First-principles data

clean Co(0001) surface, surface Co atom (bonded to 9 Co, and to C of the adsorbate; level with the adsorbate-free surface's top heavy atom; one of 8 alike) beside the adsorbed product of the step AlMe* → Al* + Me* (earlier: AlMe3 monomer dissociates at its bond to Me, then the fragment gives Me to the face), adsorbate coverage of 1.19 per nm² | RPBE ΔSCF on r2SCAN+rVV10 geometries (remark: its lab check passed, but had no case like this; the product may have lower forms; about the mean of a spin-split line) | Co 2p3/2 chemical shift referenced to the substrate's own Co 2p3/2 line -0.14 eV